DFT results

Ca2YMn3O7 in Pmmm
functional: DFT (r2SCAN)
magnetic moment: 1.0 μB/atom

manganese selenate in Pnma
functional: rev-vdW-DF2
remark: not the ground state
magnetic moment: 0.8 μB/atom

Fe₃Zr₂Ge in P6₃/mmc, uniaxial [0001] strain of +3%
functional: DFT-PBE
magnetic moment: 0.7 μB/atom

Tl₂FeSr₂O₆ in I4/mmm
functional: DFT (r2SCAN)
magnetic moment: 0.0 μB/atom